DFT results

At the DD-PBE0 on HSE06 geometries level, a Co-on-Ti substitution (CoTi) in anatase (TiO2) (charge +1, spin 1, about Cs symmetry, nucleus: Ti with 6 O at 1.93 to 1.97 Å, 3.72 Å from the atom with the most spin) (remark: hardly checked against measurements for such a metal; a lower, rearranged state exists) shows an isotropic HFCC of titanium-47 of -0.95 MHz and an axial component of the ⁴⁷Ti hyperfine tensor, (A∥ − a_iso)/2 of -0.23 MHz.